{"compound": "Cu2TeSe3", "space_group": "P63cm", "method": "HSE06 hybrid DFT", "calculated least direct gap [eV]": 1.26}
{"compound": "K3OI", "space_group": "Pm-3m", "method": "HSE06 hybrid DFT", "calculated least direct gap [eV]": 2.37}